With r²SCAN, we obtain for a Sbᵢ center in cubic Co₃S₄ in Fd3̄m (remark: with one Co atom pushed out of its site) a relaxation volume Ω_rel of an interstitial antimony atom of 24.0 Å3.